ScF3(110) [Pm-3m]/MoSe2(0001) [P63/mmc] was studied in r2SCAN+rVV10 with HSE06 band edges, where its valence band step from MoSe2 to ScF3 equals -7.63 eV and its conduction band step from MoSe2 to ScF3 equals -0.236 eV. Within r2SCAN+rVV10 with HSE06 band edges, Pna21 CdP2(010) on P21/c TaON(100), fit 2 is found to have a valence band step from TaON to CdP2 of 2.51 eV and a conduction band step from TaON to CdP2 of 1.55 eV. AlN(11-20) [P63mc]/Zn2PN3(100) [Cmc21] was studied in r2SCAN+rVV10 with HSE06 band edges, where its valence band step from Zn2PN3 to AlN equals -0.118 eV and its conduction band step from Zn2PN3 to AlN equals 1.31 eV. Na2Te(111) [Fm-3m]/Al4C3(0001) [R-3m] was studied in r2SCAN+rVV10 with HSE06 band edges, where its valence band step from Al4C3 to Na2Te equals -0.151 eV and its conduction band step from Al4C3 to Na2Te equals 0.426 eV. Within r2SCAN+rVV10 with HSE06 band edges, R-3m RbTmS2(0001) on Fm-3m CaF2(111) (remark: 4f levels left out) is found to have a valence band step from CaF2 to RbTmS2 of 7.83 eV and a conduction band step from CaF2 to RbTmS2 of 1.52 eV. Within r2SCAN+rVV10 with HSE06 band edges, Bi2OS2(001) [P4/nmm]/GaAs(110) [F-43m], lattice match 2 is found to have a valence band step from GaAs to Bi2OS2 of -0.516 eV and a conduction band step from GaAs to Bi2OS2 of -0.883 eV. Within r2SCAN+rVV10 with HSE06 band edges, P42/ncm AuI(001) on P42/mnm TiO2(100) is found to have a valence band step from TiO2 to AuI of 2.87 eV and a conduction band step from TiO2 to AuI of 1.60 eV. Within r2SCAN+rVV10 with HSE06 band edges, CdSe(110) [F-43m]/CaO(100) [Fm-3m] is found to have a valence band step from CaO to CdSe of 0.609 eV and a conduction band step from CaO to CdSe of -3.31 eV. CdS(10-10) [P63mc]/AlSb(110) [F-43m] was studied in r2SCAN+rVV10 with HSE06 band edges, where its valence band step from AlSb to CdS equals -1.32 eV and its conduction band step from AlSb to CdS equals -0.685 eV. Bi2In4S9(001) [P21/m]/Cu3VSe4(110) [P-43m] was studied in r2SCAN+rVV10 with HSE06 band edges, where its valence band step from Cu3VSe4 to Bi2In4S9 equals -1.16 eV and its conduction band step from Cu3VSe4 to Bi2In4S9 equals -0.549 eV. TlInSe2(110) [I4/mcm]/BAs(111)A [F-43m], lattice match 2 was studied in r2SCAN+rVV10 with HSE06 band edges, where its valence band step from BAs to TlInSe2 equals -0.543 eV and its conduction band step from BAs to TlInSe2 equals -1.35 eV. Within r2SCAN+rVV10 with HSE06 band edges, P-4m2 InGaAs2(112) [zincblende (110)] on I-42d CuInSe2(110), fit 2 is found to have a valence band step from CuInSe2 to InGaAs2 of 0.348 eV and a conduction band step from CuInSe2 to InGaAs2 of 0.166 eV.